{"formula": "La3BiS6 (lanthanum bismuth sulfide)", "sg": "R-3", "case": "T/K = 600", "xc": "r²SCAN+rVV10", "median phonon MFP for thermal transport [nm]": 30, "thermal-conductivity-weighted median phonon group velocity [km/s]": 1.8, "median phonon scattering time for heat-carrying modes [ps]": 14}